DFT results

When the neutral Ta vacancy (V_Ta) (site 1 of 2) in tetragonal ZrTa3C4 (space group I4/mmm) (vs. pure elements, 40 atoms/cell) is calculated with WC (remark: doubtful: it includes the strain energy of another functional's geometry), the formation energy is 5.37 eV.
When the neutral P vacancy (V_P) (4-fold site) in hexagonal Na3Ca3InP4 (space group P6_3mc) (vs. pure elements, 44 atoms/cell) is calculated with optB88-vdW (remark: doubtful: it includes the strain energy of another functional's geometry), the formation energy is 3.10 eV.
When a neutral Ge-on-Si antisite defect (Ge_Si) (site 1 of 6) in monoclinic GeSi5 (space group C2) (48-atom simulation cell, Ge-rich chemical potentials) is calculated with SevenNet-0 (machine-learned potential), the formation energy is -0.05 eV.
When a neutral C interstitial in Fe7B3 (space group P63mc) (40-atom cell, Fe-rich) is calculated with MACE-MPA-0 (machine-learned potential), the formation energy is 0.74 eV.